Calculated properties

At the the study of doping limits (r²SCAN, against HSE06's band edges) level, CdZnO2 [R-3m] shows an n-type doping limit below the conduction band minimum of -1.17 eV and a p-type Fermi level limit above Ev of 0.70 eV.

According to HSE06+D3, tetragonal Cs₁₀As₂S₃ [P4/mmm] has a formation enthalpy of -0.8 eV atom⁻¹.

At the DFT-r2SCAN level, cubic MoC [P2₁3] shows a volume of 10 Å3/atom.

At the DFT-r2SCAN level, orthorhombic Si₂BC₂P [Cmc2₁] shows a bulk modulus of 201 GPa.